gaseous BMe2(OiPr), name: isopropoxydimethylborane by CCSD(T)//ωB97X-D3(BJ) (remark: not checked against measurements) → vertical ionization energy 10.34 eV, adiabatic ionization energy 9.49 eV
the aqueous conversion of [Zn(SO3)(H2O)5] (octahedral, singlet, ligand bound by 1 O) to [Zn(SO3)(H2O)4] (octahedral, singlet, ligand bound by 2 O), balanced by liquid water; ligand, in any protonation state: sulfite by ωB97M-V/SMD//B3LYP-D4 with no outer waters (remark: not checked against measurements) → standard Gibbs energy change at 25 °C -2.0 kJ/mol
InGaZnO4 (amorphous), Ga atom (neighbours O at 1.89, 1.94, 1.97 and 2.00 Å; H at 1.59 Å; nearest metal Ga at 2.79 Å; 1.59 Å from the defect) at interstitial H (charge -1; as H on metal; nearest metals Ga at 1.6 Å, Zn at 1.8 Å, Ga at 2.9 Å, In at 3.0 Å and Ga at 3.2 Å) by HSE06 on r2SCAN geometries (remark: such values missed their lab check; a learned potential made the glass; usually not the lowest form at this charge) → quadrupole coupling C_Q of ⁷¹Ga 24.6 MHz, field-gradient asymmetry η 0.67
Ta_4 on clean Si(100)-p(2×2) with buckled dimers, most stable configuration found, no reaction with the surface by HSE06+D3(BJ)//r2SCAN+rVV10 (remark: the same calculation in r2SCAN+rVV10 missed its lab check; an atom lies within the surface; rests on an intact structure that is metastable against reacting with the surface; the program warned about an electronic state; the flat form isn't level) → energy to split into adsorbed clusters of 2 and 2 atoms 2.97 eV
polar o-HfO2 with 12.5% of the cations replaced by Dy and 3.12% of the O sites left vacant as compensation, σ = 0, Hf28Dy4O62 SQS (one configuration), homogeneous P reversal through Pbcm, O anions traversing the metal planes by HSE06 on r2SCAN+rVV10 geometries (remark: 4f levels left out) → theoretical band gap (at the transition state) 4.88 eV
cubic Sc3SnC (scandium tin carbide) [Pm-3m], r2SCAN-optimized geometry by HSE06 + Boltzmann transport with a constant mean free path (remark: the same calculation in r2SCAN missed its lab check) → apparent carrier density from the size of the mean Hall coefficient at 295 K 1.65 ×10²² cm⁻³, Hall mobility at 295 K per nm of mean free path 1.91 cm²/(V s)
nonpolar orthorhombic Pbcn polymorph of HfO2 at an Bi cation fraction of 6.25% and a compensating O-vacancy site fraction of 1.56%, zero pressure, one Hf30Bi2O63 SQS by r2SCAN+rVV10 (remark: not checked against measurements) → energy relative to the polar Pca21 phase 62.2 meV per formula unit
isolated neutral Sn–W diatomic system, unrestricted formalism, lowest electronic state obtained by scalar-relativistic r2SCAN → net number of unpaired spins (1 Å apart) 0.00, net number of unpaired spins (1.1 Å apart) 0.00, net number of unpaired spins (1.2 Å apart) 2, net number of unpaired spins (1.3 Å apart) 2, net number of unpaired spins (1.4 Å apart) 2, net number of unpaired spins (1.6 Å apart) 4
first intermediate in the aqueous cleavage of the Si-As bond of Si(OH)3-AsH2 (a cluster model of arsenic-doped silicon) by HF2⁻, 3 further explicit waters, etchant at 1 mol/L, associative path; at this point: adduct by B3LYP-D4/C-PCM → Si-As distance (bond to the leaving group) 2.403 Å, Si-F distance (new bond) 1.766 Å, angle between the new bond and the bond to the leaving group 87 degrees
tetragonal (P42/nmc) ZrO2 with Be on 6.25% of the cation sites and compensating vacancies on 3.12% of the O sites, stress-free, one quasi-random Zr30Be2O62 cell by DFT (PBEsol) (remark: not checked against measurements) → mean optical permittivity 5.37
transition state for the gas-phase abstraction reaction SiH3N(CH3)2 + NH2 → SiH2N(CH3)2 + NH3, reaction path with spin multiplicity 2 by ωB97X-D3(BJ) → magnitude of the imaginary frequency 786 cm-1, total Hirshfeld charge on the first reactant's atoms 0.08 e, net spin population on the first reactant's atoms 0.32
bare TiN(100), tetrakis(dimethylamido)hafnium adsorbed on a full inhibitor layer of aniline (bound by aniline → C6H6N* + ½ H2; 4.5 per nm²), less one molecule per cell,, 1.78 nm² cell, gas at 10 Pa by transition-state theory on r2SCAN+rVV10 (remark: not checked against measurements; with estimated vibrations) → log10 of the equilibrium fractional coverage by the intact molecule, ignoring reactions (250 °C) -9.3